Computed values

r2SCAN+rVV10 gives Fe substituting for Ga in zinc-blende GaAs (F-43m) (1 in 16) (remark: doubtful) a M$_{tot}$ per cell of 5 Bohr magnetons.